Simulation summary

r2SCAN ΔSCF on r2SCAN+rVV10 geometries predicts that a surface Ga atom (bonded to 3 N, and to N of the adsorbate; 0.1 Å below the adsorbate-free surface's top heavy atom) beside intact adsorbed HNMe2 on clean (10-10)-oriented GaN surface (adsorbed at an areal density of 1.01/nm²) (remark: its lab check passed, but had no case like this) has a core-level Ga 2p3/2 binding-energy shift (relative to the substrate's own line) of 0.23 eV, an initial-state part of the Ga 2p3/2 shift (relative to the substrate's own line) of 0.08 eV and a final-state (screening) part of the Ga 2p3/2 shift (relative to the substrate's own line) of 0.15 eV.

r2SCAN ΔSCF on r2SCAN+rVV10 geometries gives a surface Ga atom (bonded to 3 O, and to N of the adsorbate; 0.1 Å below the adsorbate-free surface's top heavy atom) beside the adsorbed product of the step NH3 → NH2* + H* (NH3 dissociates at a bond to H) on pristine β-Ga2O3(010) (adsorbed at an areal density of 0.73/nm²) (remark: its lab check passed, but had no case like this; the surface is metastable, as it has a lower form; the product may have lower forms) a core-level Ga 2p3/2 binding-energy shift (relative to the substrate's own line) of 0.74 eV, an initial-state part of the Ga 2p3/2 shift (relative to the substrate's own line) of 0.66 eV and a final-state (screening) part of the Ga 2p3/2 shift (relative to the substrate's own line) of 0.08 eV.

HSE06 ΔSCF on r2SCAN+rVV10 geometries predicts that a surface Ga atom (bonded to 3 O, and to O of the adsorbate; 1.5 Å below the adsorbate-free surface's top heavy atom) beside the adsorbed product of the step O-SnBr3* + H2O → O-SnBr2(OH)* + HBr (earlier: SnBr4 binds at O-H and loses Br as HBr) on amorphous InGaZnO4 with 6.9 OH per nm² (coverage 0.86 per nm²) (remark: its lab check passed, but had no case like this; one small patch, and a learned potential made the glass; the surface is metastable, as it has a lower form; the product may have lower forms) has a core-level Ga 2p3/2 binding-energy shift (relative to the substrate's own line) of 0.82 eV.